Calculated properties

amorphous indium gallium zinc oxide with an atomic ratio of In:Ga:Zn = 4:1:1, In atom (bonded to 5 O; to 4 O without the defect; 3.73 Å from the defect) at an O vacancy holding one H (charge +1; as H on metal; the missing O was bonded to 4 In; nearest metals In at 2.0 Å, In at 2.1 Å, In at 2.2 Å, In at 2.8 Å and In at 3.7 Å) by DFT (r2SCAN) (remark: not checked against measurements; a learned potential made the glass; without the cell's charged background, about 0.2 eV higher per unit of positive charge; with the core hole its sign may differ) -> In 1s binding energy shift without final-state effects, relative to the In average in the defect-free film -0.11 eV, ΔEB(In 1s, initial state) with respect to the same site in the defect-free cell -0.07 eV
amorphous InGaZnO4 (cooled at 3 K/ps), In atom (bonded to 6 O; to 5 O without the defect; 2.66 Å from the defect) at interstitial H (charge +1; as a hydroxyl; nearest metals Zn at 2.3 Å, In at 2.7 Å, In at 2.7 Å, In at 2.8 Å and Zn at 3.0 Å) by DFT (r2SCAN) (remark: not checked against measurements; a learned potential made the glass; without the cell's charged background, about 0.2 eV higher per unit of positive charge; with the core hole its sign may differ) -> In 1s binding energy shift without final-state effects, relative to the In average in the defect-free film 0.04 eV, ΔEB(In 1s, initial state) with respect to the same site in the defect-free cell 0.00 eV
amorphous indium gallium zinc oxide with an atomic ratio of In:Ga:Zn = 2:1:3, In atom (neighbours O at 2.10, 2.12, 2.16, 2.26 and 2.31 Å; nearest metal Ga at 3.10 Å; 2.56 Å from the defect) at interstitial H (charge +1; as a hydroxyl; nearest metals Ga at 2.4 Å, In at 2.6 Å, In at 2.7 Å, In at 2.8 Å and In at 3.1 Å) by DFT (r2SCAN) (remark: not checked against measurements; a learned potential made the glass; without the cell's charged background, about 0.2 eV higher per unit of positive charge; with the core hole its sign may differ) -> In 1s binding energy shift without final-state effects, relative to the In average in the defect-free film 0.61 eV, ΔEB(In 1s, initial state) with respect to the same site in the defect-free cell 0.30 eV
amorphous oxide of In and Zn in the atomic ratio 1:1, In atom (bonded to 5 O; 2.61 Å from the defect) at an O vacancy (charge +2; the missing O was bonded to 4 In; nearest metals In at 2.1 Å, In at 2.3 Å, In at 2.6 Å, In at 2.7 Å and Zn at 3.0 Å) by DFT (r2SCAN) (remark: not checked against measurements; a learned potential made the glass; includes a lasting rearrangement of the glass; without the cell's charged background, about 0.2 eV higher per unit of positive charge; with the core hole its sign may differ) -> In 1s binding energy shift without final-state effects, relative to the In average in the defect-free film 0.15 eV, ΔEB(In 1s, initial state) with respect to the same site in the defect-free cell -0.19 eV